First-principles data

| Compound | Symmetry | Functional | Remark | Highest Γ-point phonon frequency [cm⁻¹] |
|---|---|---|---|---|
| ordered AlP0.6As0.4 | No. 5 | PBEsol | without LO-TO splitting | 426 |
| Co4NiAl3 | P4mm | PET-OMat-S (machine-learned potential) | without LO-TO splitting | 387 |
| PdIr2Si2 | No. 164 | HSE06 | without LO-TO splitting | 362 |
| Ta6WPd | No. 139 | HSE06 | without LO-TO splitting | 200 |
| ordered Hg0.25Zn0.75Se | No. 115 | BLYP | without LO-TO splitting | 232 |
| Al3VC2P2 | No. 164 | PBEsol | without LO-TO splitting | 600 |
| Al2Ge2O7 | No. 96 | r2SCAN | without LO-TO splitting | 960 |
| LuScTa2N4O2 | No. 42 | MACE-MPA-0+D3(BJ) (machine-learned potential) | without LO-TO splitting | 967 |